Calculated properties

Calculations on AgBaF6 (space group R-3m, #166) with PET-MAD-S 1.6 (machine-learned potential) (remark: without LO-TO splitting) yield a top zone-centre optical mode of 528 1/cm. Calculations on B3AlP3As (space group Pmm2, #25) with PBEsol (remark: without LO-TO splitting) yield a top zone-centre optical mode of 735 1/cm. With r2SCAN+D3(BJ), we obtain for C18H18Br2N2O2 (space group P-1, #2) (remark: without LO-TO splitting) a top zone-centre optical mode of 3437 1/cm. With MACE-MPA-0 (machine-learned potential), we obtain for GeZr3SnO10 (space group R3m, #160) (remark: without LO-TO splitting) a top zone-centre optical mode of 576 1/cm.